[r²SCAN] LiPt₂Zn (P4/mmm, No. 123): mean atomic volume = 13.3 A^3/atom
[r²SCAN] SrEuOs₄P₄ (P4/mmm, No. 123): net magnetic moment μ = 0.69 μ_B/atom
[r2SCAN+rVV10] RbV₃Sb₅ (P6/mmm, No. 191): theoretical density = 5.93 g/cm3, signed distance to the hull of all other phases (positive above) = 5 meV/atom, cohesive energy of the solid = 3.61 eV per atom, Fermi-level density of states = 0.33 per eV per atom
[r²SCAN] ScCo₂Al (Fm3̄m, No. 225): theoretical density = 6.08 g/cm3, signed distance to the hull of all other phases (positive above) = -1 meV/atom, cohesive energy of the solid = 4.68 eV per atom, Fermi-level density of states = 0.09 per eV per atom
[r²SCAN] LiNb₂Ir₂Ga₂ (P4̄m2, No. 115): theoretical density = 10.65 g/cm3, cohesive energy of the solid = 5.52 eV per atom, Fermi-level density of states = 0.85 per eV per atom
[r²SCAN] Ni₃ZnB₂ (C2/m, No. 12): net magnetic moment μ = 0.00 μ_B/atom
[r2SCAN+U] CrAsO₄ (P2₁/c, No. 14): maximum local magnetic moment = 2.39 μ_B, saturation magnetization = 0.00 T, lowest energy among non-FM spin configurations, referenced to FM = -14 meV per magnetic atom
[r²SCAN] LiBiHf₂O₆ (Pmc2₁, No. 26): mean atomic volume = 12.7 A^3/atom
[r²SCAN] Ba₂CrOsO₆ (R3̄m, No. 166): maximum local magnetic moment = 2.18 μ_B, saturation magnetization = 0.00 T
[r²SCAN] Ca₄MnS₅ (P4/nmm, No. 129): net magnetic moment μ = 0.00 μ_B/atom
[PBEsol+DMFT at 600 K with a fixed double counting] NaFeP (P4/nmm, No. 129), double counting: fixed, kelvin: 600: smaller of the magnetic-ion shares of the valence and conduction band edge states in DMFT, taken as 0 when no gap exists or a wide band sets it = 0.0 %
[GGA-PBE] Sr₆Sn₂NH (Fm3̄m, No. 225): theoretical density = 4.43 g/cm3, signed distance to the hull of all other phases (positive above) = -53 meV/atom, cohesive energy of the solid = 3.03 eV per atom
[HSE] TlPaF₆ (P4₂/m, No. 84): calculated band gap = 4.42 eV
[GGA-PBE] ReNF (P2₁/c, No. 14): theoretical density = 10.43 g/cm3, signed distance to the hull of all other phases (positive above) = 77 meV/atom, cohesive energy of the solid = 5.55 eV per atom, Fermi-level density of states = 0.29 per eV per atom
[r²SCAN] Sc₅Mg₃Rh₂Cd₂ (F4̄3m, No. 216): mean atomic volume = 21.2 A^3/atom
[r²SCAN] L21 Ni₂MnGe: modulus of rigidity = 35 GPa, modulus of elasticity = 99 GPa
[DD-RSH-CAM with spin-orbit coupling] In₂TeSe₂ (P6₁, No. 169): calculated band gap = 2.04 eV
[r2SCAN+rVV10] Rb2PdC4 (P-3m1): E_form = 0.23 eV per atom
[r²SCAN] MnAuSb (I4̄m2, No. 119): E_form = -0.04 eV per atom
[r2SCAN0] LiBeF₃ (Pnma, No. 62): calculated E_g (direct) = 13.59 eV, theoretical density = 3.28 g/cm3
[GGA-PBE] Co₅H (I4/m, No. 87): maximum local magnetic moment = 1.55 μ_B, saturation magnetization = 1.60 T, magnitude of the spin polarisation of the Fermi-level density of states = 72 %, lowest energy among non-FM spin configurations, referenced to FM = 132 meV per magnetic atom
[r²SCAN] Cd₂AlSbO₆ (P2₁/c, No. 14): net magnetic moment μ = 0.00 μ_B/atom
[GGA-PBE] CaCuF₄ (I4/mcm, No. 140): maximum local magnetic moment = 0.71 μ_B, saturation magnetization = 0.00 T, lowest energy among non-FM spin configurations, referenced to FM = -3 meV per magnetic atom
[HSE] RaCuScSe2S (Cmcm): mean atomic volume = 23.9 A^3/atom